Calculated properties

r²SCAN run on Ruddlesden-Popper Ca4Ti3O10 finished: magnetic moment = 0.00 Bohr magnetons per atom
r²SCAN run on CuBe8Sn4Si3P16 (I-4) finished: magnetic moment = 0.00 Bohr magnetons per atom